According to r2SCAN+rVV10, PdTeO3 (C2/m, No. 12) has a static dielectric constant of 8.1.
At the r²SCAN level, RbK2ScV2O8 (P-3m1, No. 164) shows a static dielectric constant of 10.6.